[MACE-MPA-0 (machine-learned potential)] Nb3CS2 (P-3m1, no. 164) (remark: without LO-TO splitting): highest zone-center phonon = 579 cm⁻¹
[PET-OMAD-S (machine-learned potential)] Lu (P63/mmc) (remark: without LO-TO splitting): highest zone-center phonon = 112 cm⁻¹